crystal, system, method, remark, E_q − ½(E_(q−1) + E_(q+1)) (> 0: charge state q never stable) [eV]
amorphous phase of In-Ga-Zn-O with 2:1:1 cation stoichiometry, "O vacancy (charge +1; the missing O was bonded to 2 In and 2 Zn; nearest metals Zn at 2.2 Å, In at 2.2 Å, In at 2.3 Å, Zn at 2.5 Å and Zn at 3.5 Å)", HSE06, not checked against measurements; a learned potential made the glass; it may ionize in a larger cell, 1.17
amorphous In-Zn oxide (In:Zn = 1:2), "O vacancy holding one H (charge 0; as H on metal; the missing O was bonded to 1 In and 3 Zn; nearest metals In at 1.9 Å, Zn at 1.9 Å, In at 2.4 Å, In at 2.6 Å and Zn at 3.2 Å)", HSE06, not checked against measurements; a learned potential made the glass; it may ionize in a larger cell, 1.15
a-In-Ga-O (cation ratio In:Ga = 2:1), "O vacancy (charge +1; the missing O was bonded to 1 In and 2 Ga; nearest metals Ga at 2.1 Å, Ga at 2.5 Å, In at 2.6 Å, In at 3.3 Å and Ga at 3.3 Å)", HSE06, not checked against measurements; a learned potential made the glass; it may ionize in a larger cell, 0.24
amorphous Ga-Zn oxide (Ga:Zn = 1:1), "O vacancy (charge +1; the missing O was bonded to 2 Ga and 1 Zn; nearest metals Zn at 1.5 Å, Ga at 1.8 Å, Ga at 3.0 Å, Ga at 3.1 Å and Ga at 3.3 Å)", HSE06, not checked against measurements; a learned potential made the glass, 0.76
a-Ga-Zn-O (cation ratio Ga:Zn = 1:5), "O vacancy (charge +1; the missing O was bonded to 1 Ga and 3 Zn; nearest metals Ga at 1.7 Å, Zn at 1.9 Å, Zn at 2.2 Å, Zn at 2.7 Å and Zn at 3.3 Å)", HSE06, not checked against measurements; a learned potential made the glass; the structure isn't a minimum in HSE06, 1.31
amorphous phase of In-Ga-Zn-O with 1:2:1 cation stoichiometry, "O vacancy (charge +1; the missing O was bonded to 3 Ga; nearest metals Ga at 1.7 Å, Ga at 1.9 Å, Ga at 2.6 Å, Ga at 3.4 Å and Zn at 3.4 Å)", HSE06, not checked against measurements; a learned potential made the glass, 0.86
amorphous phase of In-Ga-Zn-O with 1:3:6 cation stoichiometry, "O vacancy (charge +1; the missing O was bonded to 2 Ga and 2 Zn; nearest metals Ga at 1.9 Å, Zn at 2.4 Å, Zn at 2.4 Å, Ga at 2.7 Å and Ga at 3.5 Å)", HSE06, not checked against measurements; a learned potential made the glass, 0.93
amorphous phase of In-Ga-Zn-O with 1:3:2 cation stoichiometry, "O vacancy (charge +1; the missing O was bonded to 2 Ga and 1 Zn; nearest metals Ga at 1.7 Å, Ga at 1.8 Å, Zn at 2.0 Å, Ga at 2.7 Å and Zn at 3.4 Å)", HSE06, not checked against measurements; a learned potential made the glass, 0.82
non-crystalline InGaZnO4, "O vacancy (charge +1; the missing O was bonded to 1 In, 1 Ga and 1 Zn; nearest metals In at 1.9 Å, Zn at 2.1 Å, Ga at 2.3 Å, In at 3.0 Å and In at 3.4 Å)", HSE06, not checked against measurements; a learned potential made the glass; it may ionize in a larger cell, 0.60
amorphous phase of In-Ga-Zn-O with 2:3:1 cation stoichiometry, "O vacancy holding one H (charge 0; as H on metal; the missing O was bonded to 2 In and 2 Ga; nearest metals In at 1.7 Å, Zn at 1.8 Å, Ga at 2.2 Å, Ga at 3.2 Å and Ga at 3.6 Å)", HSE06, not checked against measurements; a learned potential made the glass; it may ionize in a larger cell, 1.11
a-In-Ga-O (cation ratio In:Ga = 1:1), "O vacancy (charge +1; the missing O was bonded to 1 In and 2 Ga; nearest metals In at 1.5 Å, Ga at 1.8 Å, Ga at 3.5 Å, Ga at 3.5 Å and In at 3.5 Å)", HSE06, not checked against measurements; a learned potential made the glass, 0.82
amorphous phase of In-Ga-Zn-O with 4:2:3 cation stoichiometry, "O vacancy (charge +1; the missing O was bonded to 1 In, 1 Ga and 1 Zn; nearest metals Ga at 1.7 Å, In at 2.3 Å, Zn at 2.4 Å, In at 2.9 Å and Zn at 3.2 Å)", HSE06, not checked against measurements; a learned potential made the glass; it may ionize in a larger cell, 0.52
a-In-Ga-O (cation ratio In:Ga = 1:5), "O vacancy (charge +1; the missing O was bonded to 3 Ga; nearest metals Ga at 1.7 Å, Ga at 1.9 Å, Ga at 2.3 Å, In at 3.5 Å and Ga at 3.7 Å)", HSE06, not checked against measurements; a learned potential made the glass, 1.47
a-In-Zn-O (cation ratio In:Zn = 1:3), "O vacancy (charge +1; the missing O was bonded to 1 In and 3 Zn; nearest metals In at 1.9 Å, Zn at 2.2 Å, Zn at 2.5 Å, Zn at 2.5 Å and In at 3.3 Å)", HSE06, not checked against measurements; a learned potential made the glass; it may ionize in a larger cell, 1.00
amorphous phase of In-Ga-Zn-O with 5:1:6 cation stoichiometry, "O vacancy holding one H (charge 0; as H on metal; the missing O was bonded to 2 In and 2 Zn; nearest metals In at 1.8 Å, In at 2.0 Å, In at 2.5 Å, Zn at 2.5 Å and Zn at 2.8 Å)", HSE06, not checked against measurements; a learned potential made the glass; it may ionize in a larger cell, 0.95
amorphous phase of In-Ga-Zn-O with 3:1:1 cation stoichiometry, "O vacancy holding one H (charge 0; as H on metal; the missing O was bonded to 3 In; nearest metals In at 1.9 Å, In at 2.1 Å, In at 2.5 Å, Zn at 2.6 Å and In at 3.6 Å)", HSE06, not checked against measurements; a learned potential made the glass, 1.14
a-In-Zn-O (cation ratio In:Zn = 1:5), "O vacancy (charge +1; the missing O was bonded to 1 In and 3 Zn; nearest metals Zn at 1.3 Å, Zn at 1.7 Å, Zn at 2.3 Å, In at 2.6 Å and Zn at 3.3 Å)", HSE06, not checked against measurements; a learned potential made the glass; it may ionize in a larger cell, 0.50
a-In-Ga-O (cation ratio In:Ga = 3:1), "O vacancy (charge +1; the missing O was bonded to 2 In and 1 Ga; nearest metals Ga at 1.8 Å, In at 2.1 Å, In at 2.7 Å, In at 2.9 Å and In at 3.7 Å)", HSE06, not checked against measurements; a learned potential made the glass, 1.01
non-crystalline Ga2O3, "O vacancy (charge +1; the missing O was bonded to 3 Ga; nearest metals Ga at 1.8 Å, Ga at 1.8 Å, Ga at 2.8 Å, Ga at 3.1 Å and Ga at 3.6 Å)", HSE06, not checked against measurements; a learned potential made the glass, 0.88
amorphous phase of In-Ga-Zn-O with 1:1:2 cation stoichiometry, "O vacancy (charge +1; the missing O was bonded to 2 Ga and 1 Zn; nearest metals Ga at 1.6 Å, Ga at 2.0 Å, Zn at 2.3 Å, Zn at 3.5 Å and Ga at 3.6 Å)", HSE06, not checked against measurements; a learned potential made the glass, 1.36
a-Ga-Zn-O (cation ratio Ga:Zn = 1:2), "O vacancy (charge +1; the missing O was bonded to 1 Ga and 3 Zn; nearest metals Zn at 1.6 Å, Zn at 1.9 Å, Zn at 2.2 Å, Ga at 3.2 Å and Zn at 3.2 Å)", HSE06, not checked against measurements; a learned potential made the glass, 0.32
a-In-Ga-O (cation ratio In:Ga = 1:2), "O vacancy (charge +1; the missing O was bonded to 1 In and 3 Ga; nearest metals Ga at 1.8 Å, Ga at 1.8 Å, Ga at 2.3 Å, In at 2.8 Å and Ga at 3.1 Å)", HSE06, not checked against measurements; a learned potential made the glass, 1.08
amorphous In-Ga-Zn oxide (In:Ga:Zn = 1:1:4), "O vacancy holding one H (charge 0; as H on metal; the missing O was bonded to 4 Zn; nearest metals Zn at 1.5 Å, Zn at 2.3 Å, Zn at 2.9 Å, Zn at 3.1 Å and Zn at 3.2 Å)", HSE06, not checked against measurements; a learned potential made the glass; it may ionize in a larger cell, 0.71
amorphous In-Ga-Zn oxide (In:Ga:Zn = 3:2:1), "O vacancy holding one H (charge 0; as H on metal; the missing O was bonded to 3 In; nearest metals In at 2.0 Å, In at 2.3 Å, In at 2.5 Å, In at 3.0 Å and In at 3.5 Å)", HSE06, not checked against measurements; a learned potential made the glass; it may ionize in a larger cell, 0.76